First-principles data

With r²SCAN, we obtain for Li$_{2}$NiN (P6/mmm) (remark: the magnetic order is undecided) a size of the spin polarisation at Fermi level of 4 % and a lead of parallel spins over the best other order of 0.0 meV per magnetic atom.
With r²SCAN, we obtain for FeNiAs (P$\bar{6}$2m) (remark: the magnetic order is undecided) a size of the spin polarisation at Fermi level of 17 %.
Calculations on MnSbO$_{4}$ (I4$_{1}$md) with r2SCAN+rVV10 yield a size of the spin polarisation at Fermi level of 100 % and a lead of parallel spins over the best other order of 24.5 meV per magnetic atom.
Calculations on Li$_{2}$NiCoO$_{4}$ (P2/m) with r2SCAN+U yield a size of the spin polarisation at Fermi level of 100 %.
Calculations on VCr$_{2}$C$_{2}$ (Cmcm) with r²SCAN yield a size of the spin polarisation at Fermi level of 0.0 %.